[DFT (PBEsol)] orthorhombic tridymite (SiO2) (C2221), (110) surface plane, 4.4 Å thin film: surface energy σ = 0.6 J m-2 [measured: SiO2 (phase not stated): mean surface energy = 0.287 J/m²]
[revPBE+D3] alpha-La2S3 (010) surface, 8.2 Å thin film: valence band maximum below the vacuum level = 4.7 eV
[DFT (PBEsol)] ordered Sn0.5Ge0.5O2 (010) surface (Cmmm), 13.1 Å thin film: surface energy σ = 1.1 J m-2
[DFT (PBEsol)] ZrSiN2F2, (010) film, about 7 Å thick (on the ordered crystal's own axes), with H for the outermost F: thickness t measured between outermost atomic centres = 7.152 angstrom, d_NN between a substituted site and the rest of the film = 1.604 angstrom
[DFT (PBEsol)] PdNiSi2 (Pmm2): K_0 = 178 GPa
[r2SCAN meta-GGA] HfSnO4 (P-4m2), vanadium atom occupying a Sn lattice site, 1 of 4 replaced: cell length a = 3.537 angstrom, unit cell dimension c = 5.274 angstrom, average distance from the impurity site to the 4 nearest atoms = 1.877 angstrom, volume change per atom = -2.227 %
[r2SCAN meta-GGA] InSb, thin (110)-oriented layer, roughly 9 angstroms thick: valence band maximum below the vacuum level = 4.8 eV
[DFT (PBEsol)] Rb2NiF6 (Fm-3m): computed band-gap energy = 1.7 eV